Q: What does r2SCAN+rVV10 give for a monoclinic As₂Te₃(001)/enargite Cu₃AsS₄(010) junction?
A: The interfacial work of separation is 0.318 J/m², the d_min (film–substrate) is 2.46 Å and the interface dipole Δ is -0.182 eV.

Q: What does r2SCAN+rVV10 give for NiAl(110) on N-ended Ta2N(0001) (ε-Fe2N structure)?
A: The interfacial work of separation is 2.24 J/m², the work of adhesion (capped at twice the metal surface energy) is 2.24 J/m², the θ_c is 83.1 ° and the interfacial spacing d is 1.38 Å.

Q: What does r2SCAN+rVV10 give for a tetragonal SnO₂(100)/cubic AlAs(110) junction?
A: The interfacial work of separation is 1.51 J/m², the d_min (film–substrate) is 1.76 Å and the interface dipole Δ is 0.455 eV.

Task: estimate the r2SCAN+rVV10 result for a tetragonal NbPd₃(001)/cubic NaCl(100) junction (remark: this method failed a lab check: work of separation).
Answer: interfacial work of separation 1.19 J/m²

Task: estimate the r2SCAN+rVV10 result for a TiO₂(100) [P4₂/mnm]/orthorhombic Mg₂SiO₄(100) junction.
Answer: interfacial work of separation 1.66 J/m², d_min (film–substrate) 1.94 Å and interface dipole Δ 2.61 eV

Q: What does r2SCAN+rVV10 give for Fm-3m CeO2(111) on Fm-3m Li2S(111)?
A: The interfacial work of separation is 1.41 J/m², the d_min (film–substrate) is 1.82 Å and the interface dipole Δ is 0.828 eV.

Task: estimate the r2SCAN+rVV10 result for Fm-3m SrF2(110) on P31c Ge3N4(10-10).
Answer: interfacial work of separation 1.23 J/m², d_min (film–substrate) 1.77 Å and interface dipole Δ -1.51 eV

Task: estimate the r2SCAN+rVV10 result for a trigonal La₂O₃(0001)/rhombohedral RbHoS₂(0001) junction.
Answer: interfacial work of separation 0.259 J/m², d_min (film–substrate) 3.20 Å and interface dipole Δ 0.658 eV

Task: estimate the r2SCAN+rVV10 result for a monoclinic Pd₇Se₂(001)/tetragonal SnO₂(100) junction (remark: this method failed a lab check: work of separation).
Answer: interfacial work of separation 1.03 J/m²

Task: estimate the r2SCAN+rVV10 result for a tetragonal TlInTe₂(100)/tetragonal KInTe₂(100) junction.
Answer: interfacial work of separation 0.617 J/m², d_min (film–substrate) 3.59 Å and interface dipole Δ 0.359 eV

Q: What does r2SCAN+rVV10 give for a trigonal MgO₂H₂(0001)/hexagonal CaAgAs(101̄0) junction?
A: The interfacial work of separation is 0.800 J/m², the d_min (film–substrate) is 2.22 Å and the interface dipole Δ is -2.19 eV.

Task: estimate the r2SCAN+rVV10 result for a hexagonal Mg(101̄1)/bcc Cr(110) junction, fit 2.
Answer: interfacial work of separation 2.67 J/m², d_min (film–substrate) 2.64 Å and V_CPD -0.909 eV

Task: estimate the r2SCAN+rVV10 result for a hexagonal AlN(101̄0)/monoclinic Zn₂V₂O₇(110) junction.
Answer: interfacial work of separation 2.13 J/m², d_min (film–substrate) 1.82 Å and interface dipole Δ 0.376 eV

Q: What does r2SCAN+rVV10 give for the TiAl-terminated Ti₃AlC(001) (antiperovskite type)/Na(110) interface?
A: The interfacial work of separation is 1.06 J/m², the work of adhesion (capped at twice the metal surface energy) is 0.526 J/m², the θ_c is 0 ° and the interfacial spacing d is 2.79 Å.

Q: What does r2SCAN+rVV10 give for a SiO₂(001) [P4₁2₁2]/InSe(0001) [P6̄m2] junction?
A: The interfacial work of separation is 0.603 J/m², the d_min (film–substrate) is 2.18 Å and the interface dipole Δ is 2.44 eV.

Task: estimate the r2SCAN+rVV10 result for a rock-salt KF(100)/cubic AlAs(100) junction.
Answer: interfacial work of separation 0.622 J/m², d_min (film–substrate) 1.74 Å and interface dipole Δ -1.72 eV

Task: estimate the r2SCAN+rVV10 result for a hexagonal Mg(101̄1)/hexagonal Ti₅Si₃(101̄0) junction, fit 2.
Answer: interfacial work of separation 2.62 J/m², d_min (film–substrate) 2.71 Å and V_CPD 0.184 eV

Task: estimate the r2SCAN+rVV10 result for Fm-3m CaS(100) on F-43m GaAs(100).
Answer: interfacial work of separation 0.772 J/m², d_min (film–substrate) 2.51 Å and interface dipole Δ -1.38 eV

Q: What does r2SCAN+rVV10 give for a tetragonal MgF₂(100)/trigonal CaMg₂N₂(0001) junction?
A: The interfacial work of separation is 0.668 J/m², the d_min (film–substrate) is 1.99 Å and the interface dipole Δ is 1.41 eV.

Task: estimate the r2SCAN+rVV10 result for a hexagonal AlN(112̄0)/antifluorite Li₂O(111) junction.
Answer: interfacial work of separation 1.37 J/m², d_min (film–substrate) 1.81 Å and interface dipole Δ 2.76 eV

Task: estimate the r2SCAN+rVV10 result for a cubic CdTe(110)/monoclinic Ag₂SiS₃(001) junction, fit 2.
Answer: interfacial work of separation 0.321 J/m², d_min (film–substrate) 2.59 Å and interface dipole Δ -0.454 eV

Task: estimate the r2SCAN+rVV10 result for an orthorhombic YF₃(101)/rhombohedral CdCl₂(0001) junction.
Answer: interfacial work of separation 0.249 J/m², d_min (film–substrate) 2.89 Å and interface dipole Δ 0.297 eV

Task: estimate the r2SCAN+rVV10 result for Re(0001) on HfSiO4(100) (zircon structure) (remark: this method failed a lab check: a work of adhesion's change between two substrates).
Answer: interfacial work of separation 1.12 J/m², work of adhesion (capped at twice the metal surface energy) 1.12 J/m² and θ_c 131 °

Task: estimate the r2SCAN+rVV10 result for a rhombohedral Ni₃C(011̄2)/TiO₂(100) [P4₂/mnm] junction (remark: this method failed a lab check: work of separation).
Answer: interfacial work of separation 1.58 J/m²

Q: What does r2SCAN+rVV10 give for Fm-3m Ir(100) on Pbam PbZrO3(001) (remark: this method failed a lab check: work of separation)?
A: The interfacial work of separation is 1.88 J/m².

Q: What does r2SCAN+rVV10 give for a tetragonal TaAs(103)/cubic ZnS(110) junction, fit 2 (remark: this method failed a lab check: work of separation)?
A: The interfacial work of separation is 0.568 J/m².

Task: estimate the r2SCAN+rVV10 result for a hexagonal Hf(101̄0)/orthorhombic NiSi(011) junction.
Answer: interfacial work of separation 5.34 J/m², d_min (film–substrate) 2.66 Å and V_CPD -0.751 eV

Q: What does r2SCAN+rVV10 give for F-43m CuCl(110) on Fd-3m Si(110)?
A: The interfacial work of separation is 1.42 J/m², the d_min (film–substrate) is 2.20 Å and the interface dipole Δ is -0.158 eV.

Q: What does r2SCAN+rVV10 give for an orthorhombic RuP₂(101)/cubic RuS₂(100) junction?
A: The interfacial work of separation is 2.86 J/m², the d_min (film–substrate) is 2.31 Å and the interface dipole Δ is 0.106 eV.

Task: estimate the r2SCAN+rVV10 result for a fcc Cu(100)/rock-salt ThP(100) junction.
Answer: interfacial work of separation 2.22 J/m², d_min (film–substrate) 2.46 Å and V_CPD 1.70 eV

Task: estimate the r2SCAN+rVV10 result for a hexagonal Sr(0001)/C49 ZrSi₂(021) junction, fit 2.
Answer: interfacial work of separation 1.98 J/m², d_min (film–substrate) 3.00 Å and V_CPD -2.00 eV

Q: What does r2SCAN+rVV10 give for Cmcm BaPd(010) on Cmc21 MoP2(021)?
A: The interfacial work of separation is 1.36 J/m², the d_min (film–substrate) is 2.38 Å and the V_CPD is -2.65 eV.